{"compound": "NaErO2", "space_group": "R-3m", "system": "at 300 K", "method": "r2SCAN", "cubic forces at classical thermal displacements percent of harmonic": 18, "four phonon percent of heat carrying phonons scattering": 9, "tunnelling percent of conductivity": 2}
{"compound": "CaMg2As2", "space_group": "P-3m1", "system": "at 600 K", "method": "r2SCAN", "frequency below which heat is carried (50%) [cm-1]": 80, "frequency below which heat is carried (90%) [cm-1]": 140}
{"compound": "indium gallium tungsten oxide InGaWO6", "space_group": "P-31c", "method": "r2SCAN", "electron Frohlich coupling": 3.14, "electron polaron binding [meV]": 219, "electron polaron mass [m_e]": 3.3, "mean longitudinal polar phonon [meV]": 66}
{"compound": "Ag3AsSe4", "space_group": "I-42m", "system": "electrons", "method": "r²SCAN+SOC", "remark": "The undoped crystal's own electrons and holes change the coefficient by 10 μV/K or more up to 10¹⁸ per cm³ at 300 K, up to 10¹⁹ at 600 K and up to 10²⁰ at 900 K, and the second set's often at heavier doping and lower temperature too. Those values hang on the gap, and on giving electrons and holes the same relaxation time. r2SCAN usually makes a gap too narrow. HSE06 gives these bands a gap of 0.56 eV", "Seebeck coefficient at 900 K (doping 1e+18 per cm³) [μV/K]": -49, "Seebeck coefficient at 900 K (doping 1e+19 per cm³) [μV/K]": -72, "Seebeck coefficient at 900 K (doping 1e+20 per cm³) [μV/K]": -148}